First-principles data

Crystal & Space group & Case & Theory & Remark & Result \\
\hline
Y-doped Σ7 (21$\bar{3}$0)[0001] symmetric tilt grain boundary of hcp Ru & - & one solute atom per 0.61 nm² & RPBE & only its sign in r2SCAN was checked against measurements; the host has moments that may be an artifact & Δ(2γ_int) per solute atom in the Rice-Wang model, solute at its most stable site on either fracture surface (negative = embrittling) -0.77 eV \\
amorphous gallium-zinc oxide (1:2 Ga:Zn) & - & metal with a share of the trapped electrons at an O vacancy holding one H (charge -1; with two electrons trapped on metals) & DFT (r2SCAN) & such values missed their lab check; a learned potential made the glass; some sites may ionize in a larger cell; some sites include a lasting rearrangement of the glass; most sites are probably less stable than at charge +1 & mean absolute ⁷¹Ga quadrupolar coupling constant C_Q over 18 sites where that atom is Ga 25.9 MHz; smallest magnitude of the ⁷¹Ga quadrupole coupling constant C_Q over 18 sites where the metal is Ga 13.8 MHz; greatest absolute value of e²qQ/h (C_Q) for ⁷¹Ga among 18 such sites occupied by gallium 47.9 MHz; 1σ site-to-site scatter of the unsigned ⁷¹Ga quadrupole coupling C_Q (e²qQ/h) for 18 sites where the atom in question is Ga 7.8 MHz \\
Ga$_{7}$AlAs$_{8}$ & F$\bar{4}$3m & H$_{\mathrm{As}}$ defect, an ordered alloy, on the 16e site with 4 Ga neighbours at a mean 2.46 Å, with the pure elements as reservoirs & hybrid DFT (HSE06) & not checked against measurements & midgap formation energy 3.35 eV; favoured charge state with the Fermi energy at the middle of the band gap 0.00 e; defect formation energy of the +2 charge state for E$_{F}$ at the valence band edge 2.09 eV; defect formation energy of the 0 charge state for E$_{F}$ at the valence band edge 3.35 eV; defect formation energy of the -2 charge state for E$_{F}$ at the valence band edge 5.61 eV \\
Si0.5Ge0.5(100), with OH on each dimer's Si and H on its Ge, on alternate sides of the row & - & F atom (in F4S, which has no bond to the surface; bonded to S; accepting an H bond from O; one of 2 alike) of reacted SF6 (split into F4S (with no bond to the surface) and 2 × F (on Si)), coverage 0.82 per nm² & HSE06 ΔSCF on r2SCAN+rVV10 geometries & its lab check passed, but had no case like this; one random arrangement of the alloy; other products may be lower; less sure, as electrons probably drifted into a level that the hole pulls down & F 1s BE (vs. E$_{vac}$ of the adsorbate-free surface, one-point calibration to experiment) 689.95 eV \\
reaction Ru(C6H6)(chd)(g) + Al(C2H5)3(g) → RuAl(s) + 2 C6H6(g) + 3 C2H4(g) + 5/2 H2(g) & - & chd: 1,3-cyclohexadiene & rev-vdW-DF2 & this method missed its lab check, putting depositions too far uphill & ΔE$_{elec}$ of reaction 0.36 eV; Gibbs free energy change at 200 °C for gaseous reactants and products each at 1 bar -3.69 eV; Gibbs free energy change at 300 °C for gaseous reactants and products each at 1 bar -4.40 eV; Gibbs free energy change at 400 °C for gaseous reactants and products each at 1 bar -5.11 eV \\
AlAs & F-43m & in tension along [210], other stresses relaxed & DFT (r2SCAN) & - & E (small strain) 102 GPa \\
fluorinated monoclinic HfO2(-111), with 18.3 F per nm² & - & surface O atom (bonded to 3 Hf; 3.3 Å below the adsorbate-free surface's top heavy atom; one of 2 alike) beside intact adsorbed SiMe3(OMe), coverage 0.76 per nm² & r2SCAN on r2SCAN+rVV10 geometries & the surface is metastable, as it has a lower form; a bond of the surface opens & Bader atomic charge q(O) in the electronic ground state -1.28 e; Bader charge on O in the core-hole state, including the charge of the hole -0.78 e; initial-state ΔBE(O 1s) range across like atoms (max − min) 0.15 eV \\
NbN & P$\bar{6}$m2 & Li diffusing by the vacancy mechanism, on Nb's site, paired with a vacancy of Nb & DFT (r2SCAN) & - & QTAIM charge of Li in the ground-state configuration 0.88 e; magnetic moment of the lithium atom in the minimum-energy configuration 0 Bohr magnetons; relaxation volume in the lowest-energy state -7.7 Å3; minimum Li-N distance in the ground state 2.17 Å; minimum Li-Nb distance in the ground state 2.74 Å \\
interstitial Ni in organosilicate glass (SiCOH), CH3/Si = 1/3 & - & charge +2, Fermi level at mid-gap, mean over cells' lowest sites & DFT (r2SCAN) & not checked against measurements; the glass is a bond-switching model & E$_{sol}$ vs. bulk Ni 4.65 eV; solution energy (atomic Ni reference) 0.06 eV \\
short-circuited Cr(001)/PbZr$_{0.5}$Ti$_{0.5}$O$_{3}$(001)/Cr(001) capacitor with a tetragonal P4mm film & - & 17 cation planes thick, ending in PbO, ordered alloy, bcc Cr strained to fit the film, abrupt single-domain model & r2SCAN+rVV10 & not checked against measurements; sensitive to spin; a band edge is near the Fermi level in r2SCAN+rVV10, so carriers may spill into the film & D at the film center 86.9 μC/cm² \\
a shorted capacitor of tetragonal (P4mm) PbTiO3 (001) on SrO-ended SrRuO3(001) and under Ag(001) & - & 17 cation planes thick, ending in TiO2, cubic perovskite SrRuO3 and fcc Ag strained to fit the film, abrupt single-domain model, polarized away from the top interface & HSE06 band edges on the r2SCAN+rVV10 line-up & this method missed its lab check; the top electrode is strained by up to 5.0%; sensitive to the k-mesh; carriers spilled into the film in r2SCAN+rVV10, so barriers and fields reflect a pinned band edge, not the interface & φ$_{Bn}$ at the interface where P points from the electrode into the film 1.36 eV; n-type Schottky barrier with polarisation pointing towards the interface 0.09 eV; φ$_{Bp}$ at the interface where P points from the electrode into the film 1.51 eV; depth of the valence-band maximum below the electrode Fermi level (P toward the interface) 2.78 eV \\
ZrC & Fm-3m & Ti on Zr's site, rich limits set by the pure elements or spontaneous vacancies, ignoring other compounds & RPBE on r2SCAN geometries & not checked against measurements & solution energy of Ti under Zr-rich conditions, relative to bulk Ti -0.38 eV; solution energy of Ti under C-rich conditions, relative to bulk Ti -1.26 eV \\
Zn$_{4}$SeS$_{3}$ & P$\bar{4}$3m & Ag$_{\mathrm{Zn}}$ defect, an ordered alloy & r2SCAN with HSE06 band edges + a polaron self-interaction correction & less sure for a partly filled d or f shell; the host's gap may be too narrow; this method missed its lab check & acceptor ionization energy (0/-1) 0.93 eV; transition level ε(0/-1) measured down from the CBM 2.11 eV \\
Pt$_{2}$Si & I4/mmm & in tension along [100], other stresses relaxed & RPBE & the same calculation in r2SCAN missed its lab check; the crystal gives way abruptly & tensile σ$_{ideal}$ (first true-stress peak) 13.3 GPa \\
the reaction Rh(EtCp)(cod)* → Rh(cyclo[CH2CH2CHCHCH2CHCHCH])(EtCp)* + H* on Rh(111) precovered with 1.3 (EtCp) per nm² & - & 1.57 nm² cell, cod: 1,5-cyclooctadiene & rev-vdW-DF2 & this method missed its lab check on clean surfaces' barriers & energy barrier for the surface reaction from the adsorbed initial state 0.54 eV; ΔE$_{a}$,app (covered − clean), with gas-phase reference states 0.18 eV \\
gaseous MoCl5(py) & - & name: pentachloro(pyridine)molybdenum & ωB97X-D3(BJ) & - & length of the shortest bond between central Mo and ligand Cl 2.236 Å; longest Mo–Cl distance from the central atom to a ligand 2.309 Å; distance between the molybdenum and nitrogen atoms 2.289 Å; smallest ∠(Cl–Mo–Cl) 90 degrees; largest Cl–Mo–Cl bond angle 179 degrees; smallest chlorine–molybdenum–nitrogen angle 80 degrees \\